1. NiAs-type PtSb, crystal structure from r2SCAN: PBEsol + Boltzmann transport with a constant relaxation time (remark: the same calculation in r2SCAN missed its lab check on Hall coefficients for a constant mean free path) low-field ordinary Hall constant at 295 K for a field applied along the a direction (positive if hole-like) -0.223 ×10⁻¹⁰ m³/C, low-field ordinary RH (295 K, H ∥ c) -1.66 ×10⁻¹⁰ m³/C, directional mean of the ordinary Hall coefficient for ωcτ ≪ 1 at 295 K (RH < 0 for electrons) -0.702 ×10⁻¹⁰ m³/C
2. gaseous MoBr4, name: molybdenum tetrabromide: binary-encounter-Bethe (BEB) theory on Hartree-Fock orbitals with an ωB97M-V threshold (remark: not checked against measurements; its ionization threshold is unsure; Hartree-Fock's electronic state may differ from DFT's) ionization rate constant Kiz for Maxwellian electrons at Te = 2 eV 5.5e-16 m³/s, ionization rate constant Kiz for Maxwellian electrons at Te = 3 eV 4.5e-15 m³/s, ionization rate constant Kiz for Maxwellian electrons at Te = 5 eV 2.9e-14 m³/s, ionization rate constant Kiz for Maxwellian electrons at Te = 10 eV 1.5e-13 m³/s
3. the aqueous cleavage of the Si-N bond of Si(OH)2-NH in the ring Si(OH)2NH(SiH2NH) (a cluster model of silicon nitride) by HF with H3O⁺, 3 further explicit waters, etchant at 1 mol/L, its parts already together, associative path: r2SCAN-D4/SMD//B3LYP-D4 (remark: this method missed its lab check) reactant-complex free energy at 25 °C, referenced to the free reactants -13.5 kJ/mol, G(adduct intermediate) − G(separated reactants) at 25 °C -75.5 kJ/mol, ΔG‡(TS2) with respect to the separated reactants for Si–N bond scission at 25 °C -73.5 kJ/mol, ΔG(separated reactants → product complex) at 25 °C -143.2 kJ/mol
4. single Ni adatom on a (1×1) Ni monolayer on Ru(0001): GGA-PBEsol (remark: not checked against measurements; it's partly embedded in the top layer; the added element's arrangement is assumed) hopping diffusion barrier E_hop along the lowest-barrier direction 0.345 eV, barrier for replacement of a surface-layer atom by the adatom (exchange process) 0.426 eV